Calculated properties

DFT-LDA gives rutile TiO2 with 1 C for Ti in 16 formula units (stress-free, space group Cm, the ideal rutile cell's axes a ≤ b) (remark: not checked against measurements; the cell is polar, so this may be a frozen ferroelectric's response; undoped rutile TiO2 comes out much too soft; includes local shifts around the defects) an ionic polarization from formal charges of 23.2 μC/cm².
DFT-LDA predicts that perovskite-type BaTiO3 in which scandium replaces 1 of the titanium atoms and fluorine replaces 1 of the oxygen atoms in 8 formula units (minimum-energy configuration among those sampled, fully optimized, Cm symmetry, a ≤ b ≤ c in pseudocubic notation) (remark: not checked against measurements; the cell is polar, so this may be a frozen ferroelectric's response; includes local shifts around the defects) has an ionic polarization from formal charges of 17.4 μC/cm².
DFT (PBEsol) predicts that perovskite BaZrO3 with 1 Y for Zr and 1 F for O in 8 formula units (lowest arrangement found, stress-free, space group Cm, pseudocubic axes a ≤ b ≤ c) (remark: not checked against measurements; the cell is polar, so this may be a frozen ferroelectric's response; includes local shifts around the defects) has an ionic polarization from formal charges of 1.3 μC/cm².
DFT-LDA gives an anatase TiO2 supercell of 16 formula units with 1 Al and 1 V substituting for Ti (lowest-energy config. found, stress = 0, SG Pm, ideal anatase axes a ≤ b) (remark: not checked against measurements; the cell is polar, so this may be a frozen ferroelectric's response; includes local shifts around the defects) an ionic polarization from formal charges of 2.8 μC/cm².
r2SCAN+rVV10 gives a (101) superlattice of rutile TiO2 and HfO2 (3 and 1 cation planes in turn, stress-free, space group P21/c, the ideal rutile cell's axes) (remark: not checked against measurements; the rutile cell can't hold a distortion that may lower it; functionals disagree on whether it's polar; undoped rutile TiO2 comes out much too soft) an ionic polarization from formal charges of 0.0 μC/cm².
DFT (PBEsol) gives Sr5Ti4O13 in the Ruddlesden-Popper structure with 1 substitutional Zr on the Ti sublattice per 2-formula-unit cell (zero stress, P1, axes of the ideal RP cell with a ≤ b) (remark: not checked against measurements; functionals disagree on whether it's polar; the cell is polar, so this may be a frozen ferroelectric's response; includes local shifts around the defects) an ionic polarization from formal charges of 2.8 μC/cm².
r2SCAN+rVV10 gives perovskite-type BaTiO3 in which yttrium replaces 2 of the barium atoms and aluminum replaces 2 of the titanium atoms in 8 formula units (a single stress-free quasirandom cell with Cm symmetry, pseudocubic lattice constants a ≤ b ≤ c) (remark: not checked against measurements; the cell is polar, so this may be a frozen ferroelectric's response; includes local shifts around the defects) an ionic polarization from formal charges of 24.5 μC/cm².
DFT-LDA predicts that perovskite-type BaZrO3 in which zinc replaces 1 of the zirconium atoms and lanthanum replaces 2 of the barium atoms in 8 formula units (stress-free P1 cell, most stable ordering found, pseudocubic frame with a ≤ b ≤ c) (remark: not checked against measurements; the cell is polar, so this may be a frozen ferroelectric's response; includes local shifts around the defects) has an ionic polarization from formal charges of 7.0 μC/cm².
r2SCAN+rVV10 gives rutile TiO2 with 1 Bi for Ti and 1 Ta for Ti in 16 formula units (lowest arrangement found, stress-free, space group P1, the ideal rutile cell's axes a ≤ b) (remark: not checked against measurements; the rutile cell can't hold a distortion that may lower it; functionals disagree on how polar it is; the cell is polar, so this may be a frozen ferroelectric's response; undoped rutile TiO2 comes out much too soft; includes local shifts around the defects) an ionic polarization from formal charges of 6.4 μC/cm².
r2SCAN+rVV10 predicts that rutile TiO2 with 2 Y_Ti and 1 V_O per 8-f.u. cell ((101) epilayer commensurately strained on SnO2, most stable atomic arrangement identified, sp. gr. P1, crystallographic axes of ideal rutile) (remark: not checked against measurements; the film keeps a shear from its dopants' order; undoped rutile TiO2 comes out much too soft; includes local shifts around the defects) has an ionic polarization from formal charges of 10.3 μC/cm².
DFT (PBEsol) gives a perovskite SrZrO3 supercell of 8 formula units with 2 Sr replaced by Gd and another 1 Sr removed (min-energy config. found, stress = 0, SG Pm, axes apc ≤ bpc ≤ cpc) (remark: not checked against measurements; the cell is polar, so this may be a frozen ferroelectric's response; includes local shifts around the defects) an ionic polarization from formal charges of 13.0 μC/cm².
DFT-LDA gives a (001)-stacked superlattice of perovskite-structured SrTiO3 and SrHfO3 (3/1 layers, relaxed at zero stress, Pc, referred to pseudocubic axes, a ≤ b) (remark: not checked against measurements; functionals disagree on how polar it is; the cell is polar, so this may be a frozen ferroelectric's response; omits the quantum motion that keeps real SrTiO3 non-polar) an ionic polarization from formal charges of 3.4 μC/cm².